hcp Co (No. 194), cadmium at a substitutional site; RPBE (remark: this method missed its lab check); relaxation volume 8.8 Å³; slope of the formation energy with tensile biaxial strain in the (001) plane -150 meV/%; slope of the formation energy with tensile strain under uniaxial stress along [100] -43 meV/%